Calculated properties

TiNiSi2 (space group No. 123), neutral V_Ti, 32-atom supercell by DFT-LDA → DOS within ~0.4 eV of EF 0.500 states/eV per atom
Ag3CuSn2 (010) (space group No. 71), film 8.4 angstroms in thickness by DFT (PBEsol) → E_surf 0.87 J/m2
Ge2As2Te5 (space group No. 164), neutral Te_As, 36-atom supercell, referenced to the pure elements by rev-vdW-DF2 → formation enthalpy 0.62 eV
Sc3AlN4 (space group P21/m), (010) surface, 6.2 Å film by DFT (PBEsol) → E_surf 2.62 J/m2
K2NaCl3 (space group I4/mmm), (110) surface, 6.2 Å film by DFT (PBE) → E_surf 0.10 J/m2
Hg3Te2Br2 (space group No. 199), neutral V_Br, 28-atom supercell, referenced to the pure elements by DFT (PBEsol) → formation enthalpy 1.90 eV
HfWN2 (space group P-6m2), neutral C interstitial, 36-atom cell, from the pure elements by DFT (PBE) → formation enthalpy 3.88 eV
Cu (001), film 5.3 angstroms in thickness by DFT (PBEsol) → E_surf 1.79 J/m2; vs observed: Cu (Fm-3m): mean surface energy 1.67 J/m²
Ni8Al4BiSb3 (space group Cm) by PET-OMat-S (machine-learned potential) → isotropic shear modulus μ (Hill approximation) 40.57 GPa, Young's modulus (Voigt–Reuss–Hill average) 109.0 GPa, ω_max(Γ) of the simulation cell 317.9 cm-1, formation energy referenced to the Pmn21 phases of Ni2AlBi and Ni2AlSb 10.09 meV per atom
Hf2ZrSTe3Se2 (space group Cm) by PET-OMat-S (machine-learned potential) (remark: doubtful: it includes the strain energy of another functional's geometry) → formation energy referenced to the Cm phases of Hf2ZrSSe5 and Hf2ZrSTe5 2.264 meV per atom
CoNiSi4 (11-20) (space group No. 166), film 5.7 angstroms in thickness by DFT (PBE) → work function Φ 4.88 eV
AgNiSn2 (10-10) (space group No. 164), film 10.8 angstroms in thickness by DFT-LDA → work function Φ 4.40 eV
ZnSiN2 (space group No. 156) by optB88-vdW → formation enthalpy -0.63 eV atom⁻¹
AlAs, film, in (001) orientation,, ~8 Å thick, outermost Al replaced by B by DFT (PBE) → DOS within ~0.2 eV of EF 0.539 states/eV per atom
GeSi3O8 (space group Cmmm) by HSE06@PBE → theoretical widest gap in the density of states around EF 5.572 eV, theoretical E_gap (HOMO-LUMO) 5.572 eV
Ga6PNAs3Sb (space group No. 1) by DFT (PBE) → DOS within ~0.4 eV of EF 0.082 states/eV per atom